DFT results

[PET-MAD] baddeleyite (zirconium oxide), temperature: 1000: thermal expansion anisotropy (α_max − α_min along the cell axes) from 300 K to 1000 K in MD with a universal potential = 11.2 10⁻⁶/K
[hybrid DFT (HSE06)] RbSe4TmZr (P-1, #2) (remark: 4f levels left out): theoretical Eg (direct) = 1.99 eV
[r2SCAN, against HSE06's band edges] AlInO3 (Pnma, #62), H_i center: formation energy of H_i⁺ at the VBM relative to H2 gas = -1.44 eV
[DFT (r2SCAN)] Bi2N6Zr9 (P-31m, #162): mean atomic volume = 16.4 A^3/atom
[DFT (r2SCAN)] Zr6Ni7Sn6 (P-4m2), (101) surface, no spin: surface formation energy = 1.93 J m-2
[DFT (r2SCAN)] MgMn4N5 (R-3m, #166): ρ_calc = 5.70 g cm⁻³, formation energy with respect to competing phases = 17 meV/atom, energy of cohesion = 4.53 eV per atom, DOS at the Fermi level = 0.23 per eV per atom
[r2SCAN+U] copper aluminate (110) surface (I41/amd, #141) (remark: may be polar): surface formation energy = 1.72 J m-2
[DFT (r2SCAN)] AuC2V3 (C2/m, #12): formation energy per atom = -0.47 eV per atom
[r2SCAN+rVV10] AcBrS (201) surface (Pnma, #62): surface formation energy = 0.62 J m-2
[DFT (r2SCAN)] needle-like strontium hafnium selenide (Pnma, #62): formation energy per atom = -1.85 eV per atom
[hybrid DFT (HSE06)] BiCs10Cu4LiNb4Te20 (C2, #5): theoretical band gap including spin-orbit coupling = 0.73 eV
[DFT (r2SCAN)] Pd6S (P-3m1, #164): ρ_calc = 9.85 g cm⁻³, formation energy with respect to competing phases = 113 meV/atom, energy of cohesion = 3.97 eV per atom, DOS at the Fermi level = 1.07 per eV per atom